{"compound": "Zr2Sb", "space_group": "Pnma, #62", "method": "DFT (r2SCAN)", "states at the Fermi level per eV per atom of its element (Zr 4d)": 0.95, "states at the Fermi level per eV per atom of its element (Sb 5s)": 0.011, "states at the Fermi level per eV per atom of its element (Sb 5p)": 0.092}
{"compound": "ZnRuSc2C", "space_group": "P4/mmm, #123", "method": "DFT (r2SCAN)", "states at the Fermi level per eV per atom of its element (Sc 3d)": 0.32, "states at the Fermi level per eV per atom of its element (Ru 4d)": 0.27, "states at the Fermi level per eV per atom of its element (Zn 3d)": 0.005, "states at the Fermi level per eV per atom of its element (C 2p)": 0.058}
{"compound": "InFe2Sc2", "space_group": "C2/m, #12", "method": "DFT (r2SCAN)", "states at the Fermi level per eV per atom of its element (Sc 3d)": 0.74, "states at the Fermi level per eV per atom of its element (Fe 3d)": 0.90, "states at the Fermi level per eV per atom of its element (In 5s)": 0.026, "states at the Fermi level per eV per atom of its element (In 5p)": 0.25}
{"compound": "DyP", "space_group": "Fm-3m", "method": "DFT (r2SCAN)", "states at the Fermi level per eV per atom of its element (Dy 5d)": 0.076, "states at the Fermi level per eV per atom of its element (P 3p)": 0.082}
{"compound": "Cu2LaGeN", "space_group": "Cmcm, #63", "method": "DFT (r2SCAN)", "states at the Fermi level per eV per atom of its element (La 5d)": 0.16, "states at the Fermi level per eV per atom of its element (La 4f)": 0.077, "states at the Fermi level per eV per atom of its element (Cu 3d)": 0.20, "states at the Fermi level per eV per atom of its element (Ge 4s)": 0.041, "states at the Fermi level per eV per atom of its element (Ge 4p)": 0.67, "states at the Fermi level per eV per atom of its element (N 2p)": 0.25}
{"compound": "Ga4Rh2CoY", "space_group": "R-3m, #166", "method": "DFT (r2SCAN)", "states at the Fermi level per eV per atom of its element (Y 4d)": 0.55, "states at the Fermi level per eV per atom of its element (Co 3d)": 0.57, "states at the Fermi level per eV per atom of its element (Rh 4d)": 0.45, "states at the Fermi level per eV per atom of its element (Ga 4s)": 0.018, "states at the Fermi level per eV per atom of its element (Ga 4p)": 0.23}
{"compound": "In6Pd2Mg", "space_group": "C2/m, #12", "method": "DFT (r2SCAN)", "states at the Fermi level per eV per atom of its element (Pd 4d)": 0.17, "states at the Fermi level per eV per atom of its element (In 5s)": 0.11, "states at the Fermi level per eV per atom of its element (In 5p)": 0.36}
{"compound": "AlPdMg2", "space_group": "P6_3/mmc, #194", "method": "DFT (r2SCAN)", "states at the Fermi level per eV per atom of its element (Pd 4d)": 0.10, "states at the Fermi level per eV per atom of its element (Al 3p)": 0.64}
{"compound": "Sc6Ge2SbSe3", "space_group": "C2/m, #12", "method": "DFT (r2SCAN)", "states at the Fermi level per eV per atom of its element (Sc 3d)": 0.34, "states at the Fermi level per eV per atom of its element (Ge 4s)": 0.001, "states at the Fermi level per eV per atom of its element (Ge 4p)": 0.071, "states at the Fermi level per eV per atom of its element (Sb 5s)": 0.001, "states at the Fermi level per eV per atom of its element (Sb 5p)": 0.076, "states at the Fermi level per eV per atom of its element (Se 4p)": 0.038}
{"compound": "Ca2Pd3Ge", "space_group": "R-3m", "method": "DFT (r2SCAN)", "states at the Fermi level per eV per atom of its element (Ca 3d)": 0.18, "states at the Fermi level per eV per atom of its element (Pd 4d)": 0.13, "states at the Fermi level per eV per atom of its element (Ge 4s)": 0.074, "states at the Fermi level per eV per atom of its element (Ge 4p)": 0.24}
{"compound": "AlSc4N2S", "space_group": "P-6m2, #187", "method": "DFT (r2SCAN)", "states at the Fermi level per eV per atom of its element (Sc 3d)": 0.66, "states at the Fermi level per eV per atom of its element (Al 3p)": 0.30, "states at the Fermi level per eV per atom of its element (N 2p)": 0.030, "states at the Fermi level per eV per atom of its element (S 3p)": 0.040}
{"compound": "Mo3U2Ge4", "space_group": "P2_1/c, #14", "method": "DFT (r2SCAN)", "states at the Fermi level per eV per atom of its element (U 6d)": 0.20, "states at the Fermi level per eV per atom of its element (U 5f)": 1.42, "states at the Fermi level per eV per atom of its element (Mo 4d)": 0.90, "states at the Fermi level per eV per atom of its element (Ge 4s)": 0.008, "states at the Fermi level per eV per atom of its element (Ge 4p)": 0.096}